Simulation summary

According to r²SCAN, AcAg2BS4 (space group I222) has an average volume per atom of 20.2 A^3/atom.

According to r2SCAN+SOC, BaSr3Cu4Sb4 (space group C2/m) (remark: doubtful: it includes the strain energy of another functional's geometry) has a ΔEf of -0.83 eV atom⁻¹.

At the PBEsol level, InAl4N5 (space group I-4) shows a static dielectric constant of 9.4.

At the optB86b-vdW level, Ru2RhNi (space group P2/m) (remark: doubtful: the average over energy may be far from the value at the Fermi level itself, and can even change the other way) shows a D(E) averaged from about 0.2 eV below to about 0.2 eV above EF of 1.372 states/eV per atom.